Calculated properties

crystal & functional & remark & formation energy when neutral (from hcp Zr, bcc Mo and α-S) [eV] \\
\hline
Zr on Mo's site beside a vacancy of S in free-standing monolayer 2H-MoS2 & r²SCAN+rVV10 & not checked against measurements & 2.21 \\